Simulation summary

Within ωB97M-V//r2SCAN+rVV10, HfCl4 adsorbed on amorphous HfO2 with 6.7 F per nm² (1.19 nm² cell) (remark: not checked against measurements; includes a rearrangement of the surface; one patch of a glass that a learned potential made; the slab has a lower form) is found to have an adsorption energy for molecular (undissociated) adsorption, negative if favorable of -2.06 eV.

Within r2SCAN+rVV10, Mo(CO)6 adsorbed on a full inhibitor layer of 1,3-dimethylimidazol-2-ylidene (bound by IMe → C5H7N2* + ½ H2; 3.4 per nm²) on bare TiN(100) (1.78 nm² cell) (remark: not checked against measurements; its electronic state is in doubt; the adsorbed precursor is ionized, so this holds only at about one per cell) is found to have an adsorption energy for molecular (undissociated) adsorption, negative if favorable of -0.85 eV.

Within optB88-vdW//r2SCAN+rVV10, triethylaluminium adsorbed on a full inhibitor layer of aniline (bound by aniline → C6H6N* + ½ H2; 2.7 per nm²), less one molecule per cell, on bare W(110) slab (supercell area of 1.48 nm²) (remark: not checked against measurements) is found to have an adsorption energy for molecular (undissociated) adsorption, negative if favorable of -1.74 eV.

Within ωB97M-V//r2SCAN+rVV10, bis(ethylcyclopentadienyl)ruthenium adsorbed on a full inhibitor layer of aniline (bound by aniline → C6H6N* + H*; 1.4 per nm²), less one molecule per cell, on dried a-SiO<sub>2</sub> with strained, exposed Si sites and 1.4 free OH/nm² (supercell area of 1.45 nm²) (remark: not checked against measurements; crowded by its periodic images; one patch of a glass that a learned potential made; the slab has a lower form) is found to have an adsorption energy for molecular (undissociated) adsorption, negative if favorable of -1.21 eV.